Computed values

Compound	Space group	Theory	Result
CsHg2TlTeSe3	P1	PET-MAD-S 1.6+D3(BJ) (machine-learned potential)	modulus of rigidity (Hill average) 7.95 GPa; E_VRH 20.36 GPa; ω_max(Γ) of the simulation cell 237.6 1/cm; ΔE_mix vs. I222 CsHg2TlTe4 and I222 CsHg2TlSe4 3.923 meV atom⁻¹; Hill-averaged Poisson ratio 0.280; vL (polycrystal) 2.019 km s⁻¹
Ni3 Pt2 Y1	P6/mmm	PET-OMat-S (machine-learned potential)	modulus of rigidity (Hill average) 68.20 GPa; E_VRH 178.9 GPa; elastic stiffness c11 242.2 GPa; elastic stiffness c12 123.8 GPa; elastic stiffness c13 95.53 GPa; elastic stiffness c33 310.8 GPa
Pb4 S2 Se1 Te1	R-3m	DFT (PBEsol)	modulus of rigidity (Hill average) 30.26 GPa; E_VRH 76.52 GPa; elastic stiffness c11 92.95 GPa; elastic stiffness c12 28.45 GPa; elastic stiffness c13 42.06 GPa
Fe5Pt4	I4/mmm	PET-OMat-S (machine-learned potential)	modulus of rigidity (Hill average) 146.0 GPa; E_VRH 386.8 GPa; elastic stiffness c11 568.5 GPa; elastic stiffness c12 247.6 GPa; elastic stiffness c13 295.5 GPa; elastic stiffness c33 486.7 GPa
Mo1 Ta1 W3	Fmm2	PET-MAD-S 1.6 (machine-learned potential)	modulus of rigidity (Hill average) 100.1 GPa; E_VRH 258.9 GPa; Hill-averaged Poisson ratio 0.293; vL (polycrystal) 4.498 km s⁻¹; speed of sound (shear waves, polycrystal) 2.433 km s⁻¹; ΘD (elastic) 319.0 K
Na2 O4 Rb1 Re1	I-4	DFT (PBEsol)	modulus of rigidity (Hill average) 18.14 GPa; E_VRH 47.31 GPa; elastic stiffness c11 86.82 GPa; elastic stiffness c12 25.12 GPa; elastic stiffness c13 32.63 GPa; elastic stiffness c33 37.75 GPa
As1 Br2 Sb1 Sr4	I-4m2	DFT (PBEsol)	modulus of rigidity (Hill average) 18.48 GPa; E_VRH 45.78 GPa; ω_max(Γ) of the simulation cell 166.1 1/cm; ΔE_mix vs. I41/amd Sr2SbBr and I41/amd Sr2AsBr 7.070 meV atom⁻¹; Hill-averaged Poisson ratio 0.239; vL (polycrystal) 3.499 km s⁻¹
HfNb2VC4	I4/mmm	MACE-MPA-0 (machine-learned potential)	modulus of rigidity (Hill average) 180.3 GPa; E_VRH 447.7 GPa; elastic stiffness c11 612.1 GPa; elastic stiffness c12 128.3 GPa; elastic stiffness c13 125.8 GPa; elastic stiffness c33 612.2 GPa